GaAlSbAs in Pm, #6, (1,1) superlattice by GGA-PBE => density 4.545 g/cm³, mean distance to the nearest neighbour 2.560 Å, lattice constant a 7.329 Å, lattice constant b 4.232 Å, lattice constant c 7.331 Å, β of the conventional cell 109.5 °
SnPtSSeTe2 in P3m1, 2 + 2 superlattice by PBE+D3(BJ) => density 7.895 g/cm³, mean distance to the nearest neighbour 2.683 Å, lattice constant a 3.919 Å, lattice constant c 21.51 Å, mean distance from Pt to its 6 nearest neighbours 2.596 Å, mean distance from Sn to its 6 nearest neighbours 2.826 Å
BaCaAl4Pb2Si2 in P3m1, #156, (1,1) superlattice by GGA-PBE => density 4.782 g/cm³, mean distance to the nearest neighbour 2.731 Å, lattice constant a 4.397 Å, lattice constant c 15.68 Å, mean distance from Ca to its 9 nearest neighbours 3.287 Å, mean distance from Ba to its 9 nearest neighbours 3.551 Å
In2AlSb3 in P3m1, #156 by GGA-PBE => density 5.015 g/cm³, mean distance to the nearest neighbour 2.781 Å, lattice constant a 4.593 Å, lattice constant c 11.27 Å, mean distance from Al to its 4 nearest neighbours 2.754 Å
Sn4SSeTe2 in Pm, #6 by rev-vdW-DF2 => density 5.952 g/cm³, mean distance to the nearest neighbour 2.836 Å, lattice constant a 4.634 Å, lattice constant b 4.284 Å, lattice constant c 11.82 Å, β of the conventional cell 90.25 °
SiGeN2O in Cm, #8, (2,2) superlattice by GGA-PBE => density 3.658 g/cm³, mean distance to the nearest neighbour 1.742 Å, lattice constant a 5.673 Å, lattice constant b 9.180 Å, lattice constant c 10.09 Å, β of the conventional cell 90.09 °
LaPt2AlSi in P4/nmm by GGA-PBE => density 10.13 g/cm³, mean distance to the nearest neighbour 2.654 Å, lattice constant a 4.367 Å, lattice constant c 10.05 Å, mean distance from Al to its 5 nearest neighbours 2.545 Å
RhPt in P4/mmm, #123, (1,1) superlattice by GGA-PBE => density 16.70 g/cm³, mean distance to the nearest neighbour 2.756 Å, lattice constant a 2.759 Å, lattice constant c 3.893 Å, mean distance from Pt to its 12 nearest neighbours 2.757 Å, mean distance from Rh to its 12 nearest neighbours 2.757 Å
CdHgS2 in P3m1, 2 + 2 superlattice by GGA-PBE => density 5.916 g/cm³, mean distance to the nearest neighbour 2.577 Å, lattice constant a 4.219 Å, lattice constant c 13.74 Å, mean distance from Cd to its 4 nearest neighbours 2.572 Å, mean distance from Hg to its 4 nearest neighbours 2.590 Å
WSeS in P-6m2, #187, (4,4) superlattice by PBE+D3(BJ) => density 8.771 g/cm³, mean distance to the nearest neighbour 2.462 Å, lattice constant a 3.215 Å, lattice constant c 24.95 Å, mean distance from S to its 3 nearest neighbours 2.416 Å, mean distance from Se to its 3 nearest neighbours 2.526 Å
Mg3Zn3S4Se2 in R3, 2 + 2 superlattice by GGA-PBEsol => density 3.505 g/cm³, mean distance to the nearest neighbour 2.388 Å, lattice constant a 6.841 Å, lattice constant c 38.93 Å, mean distance from Zn to its 4 nearest neighbours 2.392 Å, mean distance from Mg to its 4 nearest neighbours 2.459 Å
CaPbSn2F4I4 in P4mm, #99, (2,2) superlattice by rev-vdW-DF2 => density 5.798 g/cm³, mean distance to the nearest neighbour 2.759 Å, lattice constant a 4.121 Å, lattice constant c 36.03 Å, mean distance from Pb to its 4 nearest neighbours 2.540 Å, mean distance from Ca to its 4 nearest neighbours 2.387 Å
MgCdZn2O4 in P-4m2, #115, (1,1) superlattice by DFT-LDA => density 5.548 g/cm³, mean distance to the nearest neighbour 1.981 Å, lattice constant a 3.270 Å, lattice constant c 9.280 Å, mean distance from Mg to its 4 nearest neighbours 1.952 Å, mean distance from Cd to its 4 nearest neighbours 2.164 Å
MoWN2 in P3m1, #156, (4,4) superlattice by GGA-PBE => density 12.55 g/cm³, mean distance to the nearest neighbour 2.165 Å, lattice constant a 2.859 Å, lattice constant c 23.01 Å, mean distance from Mo to its 6 nearest neighbours 2.189 Å, mean distance from W to its 6 nearest neighbours 2.190 Å
Cs2Ta2Se3S3 in P3m1, #156, (1,1) superlattice by r²SCAN => density 5.251 g/cm³, mean distance to the nearest neighbour 2.662 Å, lattice constant a 7.575 Å, lattice constant c 6.115 Å, mean distance from S to its 2 nearest neighbours 2.483 Å, mean distance from Se to its 2 nearest neighbours 2.622 Å
W2VCrN4 in P2/m, #10, (1,1) superlattice by GGA-PBE => density 11.63 g/cm³, mean distance to the nearest neighbour 2.112 Å, lattice constant a 4.831 Å, lattice constant b 2.807 Å, lattice constant c 5.544 Å, β of the conventional cell 90.01 °
CuAu-I-type Ga2SbAs, (1,1) superlattice by GGA-PBE => density 5.184 g/cm³, mean distance to the nearest neighbour 2.569 Å, lattice constant a 4.240 Å, lattice constant c 5.990 Å, mean distance from Sb to its 4 nearest neighbours 2.652 Å, mean distance from As to its 4 nearest neighbours 2.541 Å
ZrWN2 in P-6m2, #187, (4,4) superlattice by GGA-PBEsol => density 11.45 g/cm³, mean distance to the nearest neighbour 2.220 Å, lattice constant a 2.965 Å, lattice constant c 23.08 Å, mean distance from W to its 6 nearest neighbours 2.202 Å, mean distance from Zr to its 6 nearest neighbours 2.277 Å
HfTiPdZn in P4/mmm, #123, (2,2) superlattice by GGA-PBEsol => density 10.15 g/cm³, mean distance to the nearest neighbour 2.745 Å, lattice constant a 3.254 Å, lattice constant c 12.30 Å, mean distance from Ti to its 14 nearest neighbours 2.900 Å, mean distance from Hf to its 14 nearest neighbours 3.003 Å
CsRbSe in P4/mmm, #123, (2,2) superlattice by GGA-PBEsol => density 3.677 g/cm³, mean distance to the nearest neighbour 3.507 Å, lattice constant a 5.744 Å, lattice constant c 16.28 Å, mean distance from Rb to its 4 nearest neighbours 3.470 Å, mean distance from Cs to its 4 nearest neighbours 3.572 Å
Nb2Mo3W3 in R-3m, 1 + 1 superlattice by r²SCAN => density 13.09 g/cm³, mean distance to the nearest neighbour 2.763 Å, lattice constant a 9.028 Å, lattice constant c 5.526 Å, mean distance from Mo to its 8 nearest neighbours 2.764 Å, mean distance from W to its 8 nearest neighbours 2.764 Å
TiPtSiGe in Pm, #6, (1,1) superlattice by GGA-PBEsol => density 9.114 g/cm³, mean distance to the nearest neighbour 2.530 Å, lattice constant a 5.532 Å, lattice constant b 3.617 Å, lattice constant c 6.260 Å, β of the conventional cell 91.17 °
HgMgSeTe in Pmm2, #25 by GGA-PBE => density 5.586 g/cm³, mean distance to the nearest neighbour 2.700 Å, lattice constant a 4.522 Å, lattice constant b 4.527 Å, lattice constant c 6.265 Å, mean distance from Mg to its 4 nearest neighbours 2.712 Å
PtPdGe2 in Pmc21, #26 by GGA-PBE => density 11.10 g/cm³, mean distance to the nearest neighbour 2.512 Å, lattice constant a 3.690 Å, lattice constant b 6.247 Å, lattice constant c 5.800 Å, mean distance from Ge to its 8 nearest neighbours 2.715 Å